Computed values

| Crystal | Space group | Functional | Remark | Result |
|---|---|---|---|---|
| CaIrInGa | Cmc21 | r²SCAN | - | electrons per atom (filled shells, Ga 4s) 1.2; band centre from the Fermi level (filled shells, Ga 4s) -6.48 eV; electrons per atom (filled shells, Ga 4p) 2.3; band centre from the Fermi level (filled shells, Ga 4p) -3.03 eV |
| Ca2Cl7Tl3 | Cmmm, no. 65 | HSE06 | - | calculated least direct gap 4.32 eV; calculated band gap with spin-orbit coupling 3.95 eV; calculated least direct gap with spin-orbit coupling 4.08 eV |
| Na2O10Te2U | C2/m, no. 12 | r²SCAN | - | electron density of states mass 29 m_e; effective density of conduction states at 300 K 3.9e+21 per cm³; distance to the next conduction band 0.00 eV; hole mass 12 m_e; hole density of states mass 17 m_e; effective density of valence states at 300 K 1.8e+21 per cm³ |
| Na2SeF6 | P-31m | r²SCAN | - | distance to the next valence band 2.06 eV |
| Nd6O12Pu | R-3, no. 148 | r²SCAN | - | electron density of states mass 16 m_e; effective density of conduction states at 300 K 1.7e+21 per cm³; distance to the next conduction band of its spin 0.00 eV; distance to the conduction bottom of the other spin 0.61 eV; hole mass 25 m_e; hole density of states mass 9.5 m_e |
| CoO6OsSr | P312, no. 149 | r²SCAN+U | - | mean Bader charge (Sr) 1.72 e; mean Bader charge (Co) 1.56 e; mean Bader charge (Os) 2.72 e; mean Bader charge (O) -1.00 e |
| AcAg2F6 | C2/m | HSE06 | - | sizes of the largest moments within atomic spheres (Ag) 0.34 μB |
| Ba4Cl10K | C2/m, no. 12 | r²SCAN+rVV10 | - | electron mass (along a) 25 m_e |
| Pt9Sc2Zn | P4/mmm, no. 123 | r²SCAN | metallic, and in good metals electrons carry most of the heat | bulk over shear modulus 2.47; longitudinal sound speed 4.48 km/s; transverse sound speed 2.30 km/s; mean sound speed 2.57 km/s; Debye temperature 308 K; minimum lattice thermal conductivity 0.81 W/(m K) |
| Al2BiInS6 | C2/c, no. 15 | r²SCAN | - | mean electron effective mass 0.85 m_e |
| Au2Ca5Pd2 | Cmce, no. 64 | r²SCAN | - | nearest neighbours (Pd–Pd) 2.73 Å; nearest neighbours (Ca–Au) 3.04 Å; nearest neighbours (Ca–Pd) 3.06 Å |
| GaSb2Ti5 | I4/mcm, no. 140 | r²SCAN | - | interband ε2 (3 eV) 14; interband ε2 (5 eV) 9.5 |